cubic Rb2AcOsO6 (Fm-3m, No. 225) | PBEsol | formation energy -1.9 eV/atom
orthorhombic MgW2O6 (Pmn21, No. 31), N atom occupying an O lattice site (N_O) (site 1 of 4), 1/24 substitution | HSE06 | substitution energy 2.2 eV
Sr4YSe5 (I4/m), neutral Se vacancy (next to 4 Sr and 2 Y), 30-atom cell | r2SCAN | mean outward shift of the defect site's first shell of neighbours 0.009 Å | largest shift of a host atom 0.169 Å
tetragonal Co5Ga4Ge (P4/mmm, No. 123) | PBEsol (remark: without LO-TO splitting) | highest zone-center phonon 255 cm-1
tetragonal LaAuAl3Ga3 (P4mm, No. 99) | r2SCAN | density 6.592 g/cm³ | mean distance to the nearest neighbour 2.645 Å | lattice constant a 4.465 Å | lattice constant c 7.910 Å | mean distance from Ga to its 5 nearest neighbours 2.638 Å | mean distance from Al to its 5 nearest neighbours 2.608 Å
Pt5In (P-62m) | r2SCAN | density of states within about 0.4 eV of the Fermi level 0.967 states/eV per atom
TiWMoAl9 (Fmm2), Si substituting for Al (next to 8 Al, 1 Mo, 1 Ti and 2 W), 1 in 27 | r2SCAN | density of states within about 0.4 eV of the Fermi level 0.349 states/eV per atom
tetragonal Ta4Rh5 (I4/mmm, No. 139), (100) face, 8.4 Å thick film | HSE06 | work function 4.1 eV
PdSn6Bi2 (P31m), Pb substituting for Bi, 1 in 6 | r2SCAN | substitution energy -0.2 eV
rhombohedral MgSnC2O6 (R-3, No. 148), Al atom occupying a C lattice site (Al_C), 1/14 substitution | r2SCAN | theoretical widest gap near the Fermi level 3.568 eV | theoretical gap between filled and empty levels 0.000 eV
La2Pd3InSi4 (P-4m2), neutral Pd-on-La antisite, 30-atom cell, from the pure elements | PBEsol | formation energy 3.9 eV
tetragonal Co2AuS4 (I41/amd, No. 141), neutral Au monovacancy (V_Au), 28-atom simulation cell | optB88-vdW | density of states within about 0.4 eV of the Fermi level 0.567 states/eV per atom
hexagonal Mg4Pd2GaAl (P-6m2, No. 187) | HSE06 (remark: doubtful: it includes the strain energy of another functional's geometry) | formation energy -0.6 eV/atom
orthorhombic CsLaCdTe3 (Cmcm, No. 63) | HSE06 | theoretical widest gap near the Fermi level 2.500 eV | theoretical gap between filled and empty levels 2.500 eV
Sc6AsS5 (C2/m) | r2SCAN | volume 18 Å³/atom
tetragonal Co5Ga4Al (P4/mmm, No. 123), (110) face, 8.0 Å thick film | PBEsol | surface energy 1.9 J/m2